First-principles data

crystal; symmetry; system; functional; remark; result; experimental value
Al3Ni2Pt; Cmmm, no. 65; (010) slab, slab thickness = 12.3 Å; PBE; -; E_vac − E_F 4.89 eV; -
Si2CGe; P3m1, no. 156; -; PBEsol; -; DOS within ~0.4 eV of E_F 0.193 states/eV per atom; -
H2FeSO5; C2/c, no. 15; neutral oxygen vacancy (3-fold site), pure-element reservoirs, 36-atom supercell; LAK; doubtful: it includes the strain energy of another functional's geometry; energy of formation 3.10 eV; -
tetragonal diplatinum silicide; -; (100) slab, slab thickness = 7.9 Å; PBE; -; "mean nearest-neighbour (NN) spacing 2.454 angstrom; film thickness measured between the outermost atomic centers 6.028 angstrom; closest atom–atom distance 2.429 angstrom"; -
Cs2SBr3I3; R3m, no. 160; -; HSE06; -; calculated electronic band gap 1.68 eV; -
brookite TiO2; Pbca; (010) surface, 4.6 Å film; PBEsol+U; -; CBM depth below vacuum 4.35 eV; TiO2 (rutile, P42/mnm): electron affinity = 4 eV (single crystal, derived from Au barrier height, assuming effective mass 9 m0, Au Schottky barrier)
L10 FeNi; P4/mmm, no. 123; (110) slab, slab thickness = 10.7 Å; PBE; -; magnetization M 1.70 Bohr magnetons per atom; -
antifluorite rubidium telluride; Fm-3m, no. 225; neutral tellurium vacancy, 24-atom cell, Te-rich growth conditions; PBE+D3(BJ); -; energy of formation 3.60 eV; -
CdNi2Br6; C2/m; -; rev-vdW-DF2; -; m_e* 1.82 mₑ; -
TiW2; P-3m1; Zr substituting for Ti, 1 in 9; PBE; -; DOS within ~0.4 eV of E_F 0.906 states/eV per atom; -
CdCl2-type cobalt chloride; R-3m, no. 166; 2D sheet, thickness of 3 layers; rev-vdW-DF2; -; cleaving energy 0.24 J m-2; -
Nb3Ta2HfN6; Pm, no. 6; neutral carbon interstitial, pure-element reservoirs, 24-atom supercell; SevenNet-0 (machine-learned potential); -; energy of formation 2.31 eV; -